Calculated properties

According to r2SCAN, K2Li3MnS4 in Ibam has a formation energy from the elements of -1.31 eV atom⁻¹.
According to r2SCAN, Co3NiSi2 in P21/m has a density of 7.71 g/cm³, an E_compound − E_competing phases of 10 meV atom⁻¹, a cohesive energy Ec of 5.06 eV atom⁻¹ and a density of states at the Fermi energy of 0.42 per eV per atom.
At the r2SCAN level, Mo1 O4 Sn1 in P2/c, #13 (NSP calculation) shows a density of 4.97 g/cm³ and a cohesive energy Ec of 5.22 eV atom⁻¹.
According to r2SCAN+rVV10, Li2CuGaP2 in I-42d has a formation energy from the elements of -0.55 eV atom⁻¹.